Calculated properties

Mg replacing Si adjacent to a Si monovacancy (Mg_Si–V_Si) in 4H-SiC (space group P6_3mc) (4H polytype, charge +1, spin 3/2, on the quasi-cubic site of Si and the quasi-cubic site of Si, about C1 symmetry, nucleus: C with 3 Si at 1.85 to 1.87 Å and 1 Mg at 2.20 Å, 3.06 Å from the atom with the most spin) was studied in HSE06 (remark: a state with opposed spins is lower; the ground state is unsure), where its principal ¹³C hyperfine value (smallest in size) equals 0.95 MHz, its principal ¹³C hyperfine value (middle in size) equals 2.02 MHz, its principal ¹³C hyperfine value (largest in size) equals 51.6 MHz and its core-polarization part of the isotropic ¹³C hyperfine coupling equals -19.6 MHz.